Calculated properties

TiSi2 (Cmcm), interstitial Ga diffusion, axes a < c < b; r²SCAN; magnetic moment of Ga at the transition state: 0 Bohr magnetons; transition-state relaxation volume: 25.9 Å3; shortest Ga-Si interatomic distance at the saddle point: 2.25 angstrom; shortest Ga-Ti interatomic distance at the saddle point: 2.52 angstrom